First-principles data

formula, case, functional, remark, net unpaired spin inside the atomic Voronoi polyhedron [electrons], l = 0 projected spin population in the atom's PAW sphere [electrons], atomic p spin population ρp (PAW sphere) [electrons], atomic d spin population ρd (PAW sphere) [electrons]
diamond cubic silicon, "F(i)–Se(Si) pair, charge 0, spin 1/2, about Cs symmetry, nucleus: Se with 3 Si at 2.41 to 2.42 Å and 1 F at 2.50 Å, part of the defect, 2.42 Å from the atom with the most spin", HSE06, probably depends on the cell's size; sensitive to the k-mesh, 0.033, 0.016, 0.011, 0.001